First-principles data

B3LYP-D4/C-PCM with no outer waters gives aqueous [CrF3(H2O)]⁻ (square planar, quintet) a minimum bond length r_min(Cr–F) of 1.931 angstrom, a largest chromium–fluorine bond distance of 1.942 angstrom and a bond length R(Cr–OH₂) of 2.110 angstrom.